{"compound": "GeTe₄", "space_group": "No. 122", "method": "r²SCAN+rVV10", "density [g/cm³]": 5.53, "energy above competing phases [meV/atom]": 57, "cohesive energy [eV/atom]": 2.79}
{"compound": "Ta₂Ru₄ZnSn", "space_group": "No. 123", "method": "hybrid DFT (HSE06)", "calculated least direct gap [eV]": 0.33, "density [g/cm³]": 13.11, "energy above competing phases [meV/atom]": -128}